Relaxed structures from a DFT study of the C vacancy at the C core of the basal 90° Shockley partial in SiC (P63mc)

They can include metastable forms and reference structures, such as a clean host or a free molecule. Learned potentials proposed many of the starting structures, and made any amorphous part.

The defect in the dipole's cell (C447Si448, charge +2), relaxed in r2SCAN:
895
Lattice="19.5304 -20.1947 -1.4829 17.7455 20.1947 1.5496 0 0 12.3107" pbc="T T T"
Si 5.273 -2.283 -0.055
C 19.099 -17.972 -0.026
Si 20.904 -17.35 -0.025
C 20.985 -15.457 -0.005
C 15.689 -15.42 -0.009
Si 17.467 -14.797 -0.003
Si 22.781 -14.837 0
C 17.499 -12.906 0.016
C 22.816 -12.931 0.023
Si 15.738 -12.268 0.016
Si 21.044 -12.292 0.023
Si 26.391 -12.331 0.042
C 10.428 -10.404 0.024
C 15.734 -10.391 0.033
C 21.052 -10.396 0.04
C 26.398 -10.409 0.049
Si 13.962 -9.767 0.032
Si 19.273 -9.761 0.04
Si 24.619 -9.761 0.048
C 8.645 -7.939 0.011
C 13.937 -7.889 0.046
Si 10.411 -7.328 0.031
C 10.396 -5.471 0.048
C 31.805 -5.318 0.03
Si 6.915 -4.861 -0.007
Si 28.175 -4.598 0.036
C 6.956 -3.004 -0.015
C 33.722 -2.811 0
C 28.166 -2.615 0.002
Si 31.956 -2.16 -0.016
C 19.25 -7.864 0.057
C 24.614 -7.84 0.062
C 29.97 -7.833 0.05
Si 15.694 -7.251 0.055
Si 21.022 -7.236 0.063
Si 26.396 -7.194 0.064
C 15.64 -5.368 0.075
C 20.969 -5.341 0.082
C 26.381 -5.266 0.078
Si 12.128 -4.798 0.076
Si 17.388 -4.725 0.082
Si 22.737 -4.701 0.09
C 12.063 -2.915 0.115
C 17.272 -2.832 0.101
C 22.627 -2.802 0.118
Si 15.47 -2.215 0.106
Si 20.795 -2.191 0.11
Si 26.237 -2.1 0.128
C 15.238 -0.331 0.125
C 20.592 -0.305 0.127
Si 18.774 0.325 0.115
Si 10.299 -2.371 0.151
Si 13.393 0.279 0.159
Si 24.05 0.381 0.183
C 25.88 -0.224 0.298
C 9.83 -0.548 0.406
C 8.263 -0.583 1.13
C 29.581 -0.2 1.308
C 2.886 -0.326 1.445
Si 4.701 0.283 1.415
Si 31.41 0.402 1.439
C 4.925 2.169 1.446
Si 6.773 2.729 1.434
Si 18.249 -17.331 1.517
C 23.658 -15.48 1.538
C 18.329 -15.442 1.534
Si 14.837 -14.766 1.533
Si 20.116 -14.815 1.539
Si 7.763 -7.347 1.548
C 7.774 -5.495 1.538
C 4.398 -2.892 1.488
C 30.986 -2.76 1.535
Si 7.868 -2.412 1.485
Si 2.683 -2.221 1.477
Si 34.658 -2.19 1.534
Si 29.197 -2.076 1.505
C 34.859 -0.293 1.5
Si 36.676 0.334 1.513
C 31.583 2.281 1.506
Si 33.366 2.891 1.519
Si 28.171 3.034 1.529
C 6.823 4.648 1.486
C 28.182 4.874 1.544
Si 29.952 5.464 1.543
C 8.637 7.206 1.549
C 12.206 9.773 1.548
Si 10.429 10.427 1.541
C 15.796 12.309 1.532
C 21.094 12.281 1.541
Si 17.58 12.929 1.532
Si 22.864 12.886 1.546
Si 12.238 12.967 1.529
C 17.635 14.823 1.514
C 22.892 14.757 1.529
Si 19.426 15.448 1.512
Si 14.093 15.48 1.508
C 19.539 17.346 1.485
Si 17.798 17.992 1.481
C 25.491 -12.96 1.574
C 14.856 -12.888 1.552
C 20.152 -12.917 1.558
Si 13.093 -12.259 1.553
Si 18.386 -12.281 1.558
Si 23.715 -12.308 1.568
C 13.086 -10.395 1.567
C 18.388 -10.393 1.575
C 23.725 -10.399 1.583
Si 11.311 -9.79 1.564
Si 16.614 -9.76 1.575
Si 21.943 -9.762 1.583
Si 27.29 -9.762 1.592
C 11.295 -7.927 1.571
C 16.586 -7.871 1.592
C 21.927 -7.856 1.599
C 27.293 -7.829 1.599
Si 13.049 -7.285 1.587
Si 18.35 -7.242 1.598
Si 23.705 -7.22 1.604
Si 29.077 -7.186 1.588
C 13.012 -5.413 1.609
C 18.294 -5.353 1.617
C 23.666 -5.316 1.623
C 29.088 -5.245 1.576
Si 9.536 -4.907 1.602
Si 14.747 -4.746 1.619
Si 20.052 -4.717 1.624
Si 25.444 -4.66 1.627
Si 30.918 -4.67 1.566
C 14.645 -2.854 1.645
C 19.937 -2.821 1.645
Si 18.123 -2.202 1.641
C 10.51 2.086 1.627
C 15.945 2.202 1.632
C 21.259 2.23 1.638
C 26.44 2.39 1.636
Si 12.306 2.769 1.627
Si 17.705 2.839 1.628
Si 22.989 2.886 1.639
C 12.241 4.67 1.591
C 17.621 4.726 1.604
C 22.928 4.764 1.607
Si 8.628 5.27 1.55
Si 14.024 5.33 1.593
Si 19.382 5.368 1.602
Si 24.666 5.44 1.595
C 13.994 7.238 1.573
C 19.343 7.259 1.582
C 24.647 7.306 1.579
C 29.955 7.329 1.561
Si 12.205 7.857 1.563
Si 17.56 7.88 1.576
Si 22.87 7.901 1.58
Si 28.182 7.936 1.564
C 17.55 9.771 1.557
C 22.857 9.771 1.565
Si 15.776 10.406 1.55
Si 21.087 10.398 1.559
Si 26.397 10.394 1.569
C 9.549 -3.08 1.66
C 25.358 -2.751 1.663
Si 12.858 -2.254 1.662
Si 23.492 -2.169 1.661
C 12.557 -0.374 1.731
C 17.924 -0.315 1.652
C 23.244 -0.283 1.71
Si 16.1 0.31 1.657
Si 21.425 0.342 1.67
Si 10.681 0.193 1.846
Si 26.606 0.553 1.866
Si 7.471 0.199 2.752
Si 28.85 0.564 2.823
C 5.597 -0.37 2.902
C 6.992 -2.99 3.025
Si 5.315 -2.262 3
C 32.21 -0.266 2.99
Si 2.052 0.319 2.987
Si 34.031 0.355 3.035
C 7.684 2.093 2.966
C 2.234 2.208 2.997
C 29.01 2.398 3.047
Si 4.054 2.82 2.992
Si 5.934 5.315 3.031
Si 16.771 15.462 3.049
C 16.88 17.363 3.026
C 19.1 -17.971 3.056
Si 20.906 -17.348 3.059
C 20.986 -15.456 3.076
C 15.689 -15.42 3.068
Si 17.467 -14.797 3.075
Si 22.783 -14.837 3.083
C 17.499 -12.906 3.094
C 22.817 -12.931 3.104
Si 15.738 -12.268 3.094
Si 21.045 -12.292 3.101
Si 26.391 -12.331 3.122
C 10.43 -10.406 3.102
C 15.735 -10.391 3.11
C 21.052 -10.396 3.118
C 26.398 -10.409 3.128
Si 13.962 -9.769 3.11
Si 19.273 -9.761 3.118
Si 24.619 -9.761 3.126
C 8.646 -7.947 3.091
C 13.938 -7.892 3.125
C 19.249 -7.864 3.135
C 24.614 -7.84 3.14
C 29.97 -7.832 3.128
Si 10.417 -7.347 3.116
Si 15.694 -7.253 3.133
Si 21.021 -7.236 3.14
Si 26.396 -7.194 3.142
C 10.408 -5.501 3.137
C 31.805 -5.318 3.108
Si 6.924 -4.858 3.063
Si 28.175 -4.598 3.113
C 33.722 -2.81 3.079
C 28.166 -2.615 3.079
Si 31.956 -2.16 3.062
C 34.201 2.241 3.057
Si 9.547 2.687 3.122
Si 30.773 2.959 3.051
C 9.53 4.62 3.107
C 14.942 4.71 3.138
C 20.283 4.738 3.146
C 25.552 4.836 3.135
C 30.813 4.823 3.076
Si 11.324 5.292 3.122
Si 16.714 5.354 3.137
Si 22.033 5.388 3.142
Si 27.304 5.48 3.093
C 11.313 7.216 3.104
C 16.675 7.252 3.117
C 22 7.27 3.122
C 27.298 7.334 3.102
Si 9.532 7.855 3.088
Si 14.887 7.871 3.11
Si 20.221 7.886 3.118
Si 25.522 7.923 3.114
C 9.536 9.78 3.08
C 14.882 9.772 3.092
C 20.207 9.767 3.101
C 25.512 9.78 3.109
Si 13.104 10.412 3.084
Si 18.436 10.403 3.094
Si 23.736 10.39 3.103
C 13.123 12.327 3.07
C 18.451 12.298 3.075
C 23.736 12.26 3.088
Si 14.916 12.941 3.068
Si 20.227 12.915 3.076
C 14.967 14.841 3.051
C 20.274 14.801 3.058
Si 22.053 15.411 3.062
C 15.642 -5.37 3.153
C 20.968 -5.341 3.159
C 26.381 -5.266 3.155
Si 12.135 -4.812 3.155
Si 17.39 -4.726 3.159
Si 22.736 -4.701 3.167
C 12.08 -2.928 3.194
C 17.279 -2.833 3.179
C 22.627 -2.802 3.195
Si 10.315 -2.402 3.222
Si 15.48 -2.216 3.185
Si 20.795 -2.192 3.187
Si 26.236 -2.1 3.205
C 15.257 -0.331 3.205
C 20.592 -0.305 3.203
Si 13.424 0.28 3.241
Si 18.775 0.325 3.189
C 13.252 2.172 3.174
C 18.615 2.215 3.17
C 23.876 2.263 3.185
Si 15.025 2.819 3.166
Si 20.361 2.855 3.171
Si 25.572 2.981 3.172
Si 24.049 0.381 3.26
C 25.879 -0.224 3.376
C 9.889 -0.57 3.494
C 8.306 -0.562 4.166
C 29.578 -0.2 4.386
C 4.423 -2.878 4.549
Si 7.886 -2.389 4.532
Si 2.701 -2.217 4.548
C 2.922 -0.322 4.511
Si 4.756 0.287 4.471
Si 31.409 0.403 4.517
C 4.94 2.176 4.521
Si 6.783 2.762 4.518
C 17.983 19.889 4.541
Si 18.247 -17.329 4.595
C 23.664 -15.486 4.619
C 18.328 -15.44 4.611
Si 14.837 -14.766 4.61
Si 20.114 -14.814 4.617
C 14.857 -12.888 4.63
C 20.151 -12.916 4.636
Si 13.094 -12.26 4.631
Si 18.385 -12.281 4.636
Si 23.717 -12.309 4.648
C 13.087 -10.397 4.646
Si 11.313 -9.795 4.645
Si 7.763 -7.345 4.625
C 7.775 -5.493 4.612
Si 30.918 -4.67 4.643
C 30.986 -2.76 4.613
Si 34.658 -2.189 4.614
Si 29.196 -2.076 4.582
C 34.859 -0.292 4.581
Si 36.678 0.335 4.598
C 31.582 2.281 4.583
Si 33.365 2.892 4.597
Si 28.171 3.034 4.607
C 6.825 4.667 4.57
C 28.182 4.874 4.621
Si 8.632 5.281 4.63
Si 29.952 5.464 4.62
C 8.639 7.212 4.627
C 29.955 7.328 4.639
Si 12.207 7.861 4.641
Si 28.183 7.935 4.642
C 12.207 9.776 4.625
C 17.55 9.771 4.635
C 22.857 9.768 4.644
Si 10.429 10.428 4.618
Si 15.775 10.406 4.628
Si 21.087 10.398 4.637
Si 26.397 10.388 4.648
C 15.795 12.309 4.61
C 21.095 12.282 4.619
Si 17.579 12.929 4.61
Si 22.866 12.885 4.623
Si 12.238 12.967 4.606
C 17.633 14.823 4.593
C 22.899 14.758 4.605
Si 19.423 15.448 4.593
Si 14.093 15.48 4.586
C 19.532 17.345 4.571
Si 17.794 17.992 4.565
C 25.493 -12.964 4.657
C 18.388 -10.393 4.653
C 23.726 -10.4 4.661
Si 16.613 -9.76 4.653
Si 21.943 -9.762 4.66
Si 27.29 -9.761 4.67
C 11.299 -7.936 4.656
C 16.586 -7.871 4.67
C 21.927 -7.856 4.677
C 27.293 -7.829 4.677
Si 13.052 -7.29 4.667
Si 18.35 -7.242 4.676
Si 23.705 -7.22 4.682
Si 29.077 -7.186 4.666
C 13.017 -5.419 4.689
C 18.294 -5.354 4.695
C 23.665 -5.316 4.701
C 29.088 -5.245 4.654
Si 9.538 -4.912 4.678
Si 14.751 -4.748 4.697
Si 20.053 -4.717 4.702
Si 25.444 -4.66 4.705
C 9.555 -3.084 4.732
C 14.655 -2.856 4.723
C 19.939 -2.822 4.723
C 25.358 -2.751 4.741
Si 12.872 -2.257 4.739
Si 18.127 -2.202 4.72
Si 23.492 -2.169 4.739
C 17.934 -0.316 4.729
Si 16.117 0.311 4.734
Si 21.423 0.342 4.747
C 10.522 2.085 4.699
C 15.95 2.203 4.708
C 21.259 2.23 4.715
C 26.44 2.39 4.714
Si 12.314 2.771 4.701
Si 17.708 2.84 4.704
Si 22.989 2.886 4.717
C 12.245 4.673 4.668
C 17.623 4.727 4.681
C 22.928 4.764 4.685
Si 14.027 5.332 4.67
Si 19.383 5.368 4.68
Si 24.666 5.44 4.673
C 13.996 7.24 4.651
C 19.344 7.259 4.66
C 24.648 7.305 4.657
Si 17.561 7.881 4.654
Si 22.87 7.9 4.658
C 12.589 -0.374 4.807
C 23.243 -0.283 4.787
Si 10.717 0.184 4.926
Si 26.605 0.553 4.942
Si 7.502 0.212 5.807
Si 28.851 0.564 5.901
C 5.634 -0.364 5.974
C 7.702 2.1 6.039
C 19.1 -17.97 6.131
Si 20.907 -17.348 6.133
C 15.688 -15.42 6.146
Si 6.929 -4.847 6.136
C 7.003 -2.977 6.084
Si 5.328 -2.253 6.069
Si 31.955 -2.16 6.14
C 32.208 -0.265 6.068
Si 2.087 0.317 6.065
Si 34.028 0.356 6.113
C 2.248 2.207 6.077
C 34.199 2.242 6.135
C 29.009 2.398 6.125
Si 4.072 2.811 6.075
Si 30.773 2.959 6.129
Si 5.942 5.308 6.12
C 13.123 12.328 6.148
Si 14.917 12.941 6.146
C 14.967 14.841 6.129
C 20.281 14.806 6.135
Si 22.062 15.42 6.135
Si 16.771 15.463 6.129
C 16.88 17.363 6.108
C 20.985 -15.456 6.152
Si 17.466 -14.796 6.152
Si 22.783 -14.838 6.159
C 17.499 -12.906 6.171
C 22.816 -12.932 6.181
Si 15.738 -12.268 6.172
Si 21.045 -12.292 6.179
Si 26.392 -12.329 6.201
C 10.428 -10.404 6.183
C 15.735 -10.391 6.189
C 21.053 -10.396 6.195
C 26.399 -10.408 6.206
Si 13.962 -9.768 6.189
Si 19.273 -9.761 6.196
Si 24.619 -9.76 6.204
C 8.644 -7.94 6.171
C 13.937 -7.891 6.207
C 19.249 -7.864 6.213
C 24.614 -7.839 6.218
C 29.97 -7.832 6.206
Si 10.417 -7.345 6.196
Si 15.694 -7.253 6.213
Si 21.021 -7.236 6.218
Si 26.396 -7.193 6.219
C 10.409 -5.499 6.216
C 15.642 -5.371 6.234
C 20.969 -5.341 6.238
C 26.381 -5.266 6.233
C 31.805 -5.318 6.185
Si 12.139 -4.813 6.231
Si 17.391 -4.727 6.239
Si 22.737 -4.701 6.245
Si 28.175 -4.598 6.191
C 33.72 -2.811 6.157
C 28.165 -2.615 6.157
C 13.266 2.177 6.247
C 18.614 2.216 6.249
Si 9.566 2.697 6.193
Si 15.033 2.823 6.241
Si 20.361 2.855 6.249
C 9.538 4.627 6.182
C 14.947 4.714 6.215
C 20.283 4.739 6.224
C 25.552 4.836 6.213
C 30.813 4.823 6.154
Si 11.33 5.298 6.198
Si 16.717 5.356 6.214
Si 22.033 5.388 6.221
Si 27.305 5.48 6.171
C 11.315 7.22 6.181
C 16.677 7.254 6.195
C 22 7.27 6.2
C 27.299 7.335 6.18
Si 9.533 7.858 6.167
Si 14.889 7.874 6.187
Si 20.221 7.887 6.196
Si 25.522 7.923 6.193
C 9.537 9.782 6.158
C 14.883 9.773 6.169
C 20.208 9.768 6.179
C 25.512 9.779 6.188
Si 13.105 10.413 6.162
Si 18.437 10.404 6.172
Si 23.737 10.391 6.181
C 18.453 12.299 6.153
C 23.737 12.261 6.166
Si 20.23 12.918 6.154
C 12.092 -2.934 6.267
C 17.281 -2.834 6.259
C 22.627 -2.802 6.274
Si 10.333 -2.406 6.286
Si 15.484 -2.217 6.264
Si 20.795 -2.192 6.266
Si 26.236 -2.1 6.283
C 15.278 -0.331 6.279
C 20.592 -0.305 6.283
Si 13.461 0.285 6.307
Si 18.775 0.325 6.27
Si 24.049 0.381 6.338
C 23.876 2.264 6.263
Si 25.572 2.981 6.25
C 9.935 -0.575 6.545
C 25.881 -0.224 6.453
C 8.389 -0.561 7.173
C 29.577 -0.2 7.464
C 4.441 -2.874 7.626
Si 7.893 -2.37 7.589
Si 2.717 -2.215 7.627
C 2.959 -0.323 7.597
Si 4.832 0.277 7.575
Si 31.408 0.403 7.595
C 4.966 2.166 7.607
Si 6.816 2.715 7.612
C 19.547 17.349 7.645
Si 17.805 17.993 7.641
C 18.003 19.89 7.618
Si 18.248 -17.329 7.67
C 23.664 -15.486 7.693
C 18.327 -15.441 7.688
Si 14.836 -14.766 7.688
Si 20.114 -14.814 7.693
C 25.493 -12.965 7.732
C 14.856 -12.887 7.708
C 20.151 -12.916 7.713
Si 13.093 -12.258 7.709
Si 18.385 -12.281 7.714
Si 23.717 -12.309 7.724
C 13.086 -10.395 7.725
C 18.388 -10.393 7.731
C 23.726 -10.4 7.739
Si 11.311 -9.789 7.725
Si 16.614 -9.76 7.731
Si 21.944 -9.763 7.738
Si 27.291 -9.761 7.748
C 11.296 -7.927 7.739
C 16.587 -7.871 7.749
Si 7.762 -7.331 7.705
Si 13.049 -7.283 7.749
Si 29.077 -7.186 7.744
C 7.773 -5.471 7.694
C 29.088 -5.245 7.732
Si 30.917 -4.67 7.721
C 30.985 -2.76 7.691
Si 34.659 -2.189 7.69
Si 29.195 -2.077 7.66
C 34.861 -0.292 7.655
Si 36.68 0.335 7.669
C 31.581 2.282 7.661
Si 33.364 2.892 7.675
Si 28.171 3.034 7.685
C 6.841 4.64 7.661
C 12.254 4.683 7.745
C 28.182 4.874 7.699
Si 8.639 5.28 7.708
Si 14.033 5.338 7.748
Si 29.952 5.465 7.698
C 8.64 7.212 7.704
C 13.999 7.243 7.728
C 19.344 7.26 7.738
C 24.647 7.306 7.735
C 29.955 7.328 7.717
Si 12.209 7.864 7.718
Si 17.561 7.882 7.732
Si 22.87 7.901 7.736
Si 28.182 7.936 7.721
C 12.208 9.777 7.703
C 17.551 9.772 7.714
C 22.857 9.77 7.723
Si 10.43 10.429 7.697
Si 15.776 10.407 7.706
Si 21.088 10.4 7.715
Si 26.396 10.393 7.727
C 15.797 12.31 7.688
C 21.097 12.285 7.696
Si 17.582 12.931 7.688
Si 22.868 12.891 7.699
Si 12.238 12.967 7.684
C 17.638 14.825 7.67
C 22.904 14.766 7.68
Si 14.092 15.481 7.664
Si 19.431 15.451 7.67
C 21.928 -7.856 7.754
C 27.294 -7.828 7.755
Si 18.351 -7.242 7.754
Si 23.705 -7.22 7.76
C 13.012 -5.41 7.773
C 18.295 -5.354 7.774
C 23.665 -5.316 7.778
Si 9.537 -4.898 7.752
Si 14.749 -4.746 7.777
Si 20.053 -4.717 7.781
Si 25.444 -4.66 7.783
C 9.55 -3.075 7.792
C 14.652 -2.855 7.803
C 19.939 -2.821 7.802
C 25.359 -2.751 7.819
Si 12.868 -2.254 7.814
Si 18.126 -2.202 7.8
Si 23.492 -2.169 7.817
C 17.931 -0.315 7.812
Si 16.112 0.312 7.819
Si 21.424 0.342 7.826
C 10.55 2.107 7.762
C 15.948 2.204 7.789
C 21.259 2.23 7.793
C 26.44 2.39 7.791
Si 12.329 2.786 7.773
Si 17.707 2.84 7.784
Si 22.989 2.886 7.795
C 17.622 4.727 7.759
C 22.928 4.764 7.763
Si 19.383 5.369 7.758
Si 24.666 5.44 7.751
C 12.633 -0.368 7.859
C 23.244 -0.283 7.865
Si 10.809 0.211 7.941
Si 26.605 0.554 8.021
Si 7.973 0.14 8.938
Si 28.851 0.564 8.981
C 5.703 -0.385 9.094
C 32.209 -0.265 9.145
Si 2.076 0.316 9.127
C 2.245 2.207 9.148
Si 4.07 2.81 9.145
C 19.099 -17.972 9.206
Si 20.906 -17.35 9.206
C 20.985 -15.457 9.228
C 15.688 -15.42 9.224
Si 17.466 -14.797 9.23
Si 22.782 -14.838 9.233
C 17.498 -12.906 9.249
Si 15.738 -12.268 9.25
C 8.644 -7.935 9.247
Si 6.947 -4.809 9.229
C 7.04 -2.903 9.195
C 33.721 -2.811 9.233
C 28.166 -2.615 9.235
Si 5.335 -2.239 9.157
Si 31.956 -2.16 9.217
Si 34.03 0.356 9.188
C 7.787 2.054 9.15
C 34.199 2.241 9.211
C 29.009 2.398 9.203
Si 30.773 2.959 9.207
C 30.812 4.824 9.232
Si 5.942 5.306 9.192
Si 27.304 5.48 9.249
Si 9.534 7.856 9.245
C 9.537 9.781 9.236
C 14.883 9.773 9.248
Si 13.105 10.413 9.241
Si 18.438 10.405 9.25
C 13.123 12.328 9.226
C 18.456 12.301 9.231
C 23.738 12.268 9.243
Si 14.917 12.942 9.224
Si 20.234 12.921 9.231
C 14.968 14.841 9.206
C 20.288 14.809 9.212
Si 22.071 15.427 9.211
Si 16.772 15.463 9.204
C 16.882 17.363 9.181
C 22.816 -12.932 9.257
Si 21.044 -12.292 9.256
Si 26.392 -12.331 9.276
C 10.427 -10.403 9.26
C 15.734 -10.391 9.266
C 21.053 -10.396 9.273
C 26.399 -10.409 9.283
Si 13.962 -9.767 9.267
Si 19.273 -9.761 9.273
Si 24.619 -9.761 9.281
C 13.938 -7.89 9.284
C 19.25 -7.864 9.29
C 24.614 -7.84 9.295
C 29.97 -7.832 9.284
Si 10.412 -7.327 9.278
Si 15.694 -7.252 9.29
Si 21.022 -7.236 9.296
Si 26.396 -7.193 9.297
C 10.394 -5.471 9.302
C 15.641 -5.369 9.312
C 20.969 -5.341 9.316
C 26.381 -5.266 9.311
C 31.805 -5.318 9.263
Si 12.12 -4.787 9.309
Si 17.39 -4.725 9.317
Si 22.737 -4.701 9.323
Si 28.175 -4.598 9.269
C 12.04 -2.897 9.342
C 17.277 -2.832 9.338
Si 10.264 -2.32 9.337
Si 15.477 -2.215 9.344
Si 20.795 -2.192 9.344
Si 18.774 0.325 9.35
C 13.254 2.176 9.332
C 18.614 2.216 9.328
C 23.876 2.264 9.34
Si 9.6 2.718 9.273
Si 15.027 2.821 9.323
Si 20.361 2.855 9.327
Si 25.573 2.981 9.328
C 9.551 4.637 9.258
C 14.944 4.712 9.294
C 20.283 4.739 9.302
C 25.552 4.836 9.291
Si 11.337 5.304 9.276
Si 16.715 5.355 9.293
Si 22.033 5.389 9.298
C 11.318 7.223 9.259
C 16.676 7.253 9.273
C 22 7.271 9.278
C 27.298 7.335 9.258
Si 14.888 7.874 9.266
Si 20.221 7.888 9.274
Si 25.522 7.925 9.27
C 20.209 9.771 9.257
C 25.512 9.782 9.266
Si 23.737 10.396 9.259
C 22.627 -2.802 9.351
Si 26.237 -2.1 9.361
C 9.872 -0.449 9.442
C 15.258 -0.33 9.368
C 20.592 -0.305 9.361
Si 13.427 0.284 9.399
Si 24.049 0.381 9.416
C 25.881 -0.224 9.532
C 29.579 -0.2 10.541
Si 4.763 0.271 10.612
Si 18.248 -17.33 10.747
C 4.423 -2.887 10.701
Si 2.702 -2.22 10.697
Si 29.196 -2.076 10.738
C 2.919 -0.327 10.656
C 34.86 -0.293 10.731
Si 36.678 0.334 10.743
Si 31.41 0.402 10.672
C 4.951 2.162 10.671
C 31.582 2.281 10.739
Si 6.807 2.713 10.67
C 6.835 4.638 10.723
C 17.637 14.824 10.746
Si 19.43 15.45 10.744
Si 14.093 15.481 10.741
C 19.544 17.346 10.716
Si 17.803 17.993 10.714
C 17.997 19.889 10.687
C 23.66 -15.486 10.767
C 18.328 -15.442 10.766
Si 14.837 -14.766 10.766
Si 20.114 -14.815 10.77
C 25.492 -12.964 10.806
C 14.856 -12.887 10.785
C 20.151 -12.917 10.791
Si 13.093 -12.258 10.786
Si 18.385 -12.281 10.791
Si 23.716 -12.309 10.8
C 13.085 -10.395 10.801
C 18.388 -10.393 10.808
C 23.726 -10.4 10.816
Si 11.311 -9.789 10.8
Si 16.614 -9.759 10.809
Si 21.943 -9.763 10.816
Si 27.29 -9.762 10.825
C 11.297 -7.927 10.81
C 16.587 -7.871 10.826
C 21.928 -7.856 10.832
C 27.294 -7.829 10.832
Si 7.766 -7.329 10.78
Si 13.048 -7.279 10.821
Si 18.351 -7.242 10.832
Si 23.705 -7.221 10.837
Si 29.077 -7.186 10.821
C 7.773 -5.469 10.774
C 13.007 -5.404 10.842
C 29.088 -5.245 10.809
Si 9.516 -4.843 10.831
Si 30.918 -4.67 10.799
C 30.986 -2.76 10.768
Si 7.796 -2.276 10.809
Si 34.659 -2.189 10.766
Si 33.365 2.892 10.752
Si 28.171 3.035 10.763
C 12.245 4.673 10.824
C 17.622 4.727 10.837
C 22.928 4.764 10.841
C 28.182 4.874 10.777
Si 8.635 5.272 10.784
Si 14.027 5.332 10.828
Si 19.382 5.368 10.836
Si 24.666 5.441 10.829
Si 29.952 5.465 10.776
C 8.639 7.207 10.782
C 13.996 7.24 10.807
C 19.343 7.259 10.815
C 24.647 7.306 10.812
C 29.954 7.329 10.795
Si 12.207 7.86 10.798
Si 17.56 7.881 10.81
Si 22.87 7.902 10.814
Si 28.181 7.937 10.798
C 12.207 9.775 10.782
C 17.551 9.772 10.791
C 22.858 9.772 10.8
Si 10.429 10.428 10.775
Si 15.776 10.407 10.784
Si 21.09 10.403 10.793
Si 26.396 10.397 10.803
C 15.797 12.31 10.766
C 21.103 12.291 10.774
Si 17.581 12.931 10.765
Si 22.876 12.902 10.777
Si 12.238 12.967 10.762
C 22.917 14.784 10.759
C 18.294 -5.353 10.851
C 23.666 -5.316 10.856
Si 14.743 -4.742 10.852
Si 20.052 -4.717 10.858
Si 25.444 -4.66 10.86
C 9.502 -2.965 10.887
C 14.634 -2.85 10.876
C 19.937 -2.821 10.88
C 25.359 -2.751 10.896
Si 12.84 -2.248 10.889
Si 18.124 -2.201 10.877
Si 23.492 -2.168 10.895
C 12.521 -0.372 10.949
C 17.927 -0.315 10.89
C 23.244 -0.283 10.943
Si 16.105 0.312 10.898
Si 21.425 0.342 10.904
C 10.521 2.103 10.855
C 15.946 2.204 10.868
C 21.259 2.23 10.871
C 26.44 2.39 10.869
Si 12.313 2.772 10.862
Si 17.706 2.84 10.862
Si 22.989 2.886 10.873
Si 10.612 0.203 11.011
Si 26.606 0.553 11.1
Si 7.321 0.046 12.028
Si 28.851 0.564 12.057
C 5.496 -0.395 12.183
C 32.21 -0.266 12.222
Si 2.064 0.314 12.206
C 7.675 2.014 12.185
C 2.24 2.204 12.224
Si 4.062 2.812 12.216
Si 34.03 0.355 12.266
C 34.2 2.241 12.289
C 29.01 2.398 12.281
Si 30.773 2.959 12.284
C 9.524 4.605 12.34
C 30.813 4.823 12.31
Si 5.938 5.307 12.261
Si 27.304 5.48 12.326
C 11.311 7.212 12.337
C 27.297 7.335 12.335
Si 9.531 7.853 12.322
Si 14.887 7.872 12.344
Si 25.522 7.925 12.347
C 9.536 9.779 12.313
C 14.882 9.772 12.325
C 20.208 9.77 12.333
C 25.512 9.783 12.342
Si 13.104 10.412 12.318
Si 18.437 10.404 12.327
Si 23.738 10.397 12.336
C 13.123 12.327 12.303
C 18.454 12.299 12.307
C 23.74 12.27 12.321
Si 14.917 12.941 12.301
Si 20.23 12.918 12.309
C 14.968 14.841 12.283
C 20.281 14.805 12.289
Si 22.062 15.419 12.289
Si 16.772 15.463 12.281
C 16.882 17.363 12.257
C 13.248 2.172 12.41
C 18.615 2.216 12.405
C 23.876 2.264 12.418
Si 9.539 2.661 12.353
Si 15.022 2.817 12.401
Si 20.361 2.855 12.405
Si 25.573 2.981 12.406
C 14.941 4.709 12.372
C 20.283 4.739 12.379
C 25.552 4.836 12.368
Si 11.321 5.285 12.354
Si 16.713 5.354 12.371
Si 22.033 5.388 12.376
C 16.675 7.252 12.35
C 22 7.271 12.355
Si 20.221 7.887 12.351
C 17.99 19.888 13.765
